Computed values

Within PBEsol0, the (11-20) surface of ordered Si0.5Ge0.5 (P-6m2) (11.7 Å layer with hydrogen surface passivation) is found to have a calculated smallest direct gap of 2.791 eV.
A neutral vacant O site (6-fold site) in SnTiSr2O6 (I4/m) (30-atom supercell, referenced to the pure elements) was studied in GGA-PBE (remark: doubtful: it includes the strain energy of another functional's geometry), where its formation energy equals 4.2 eV.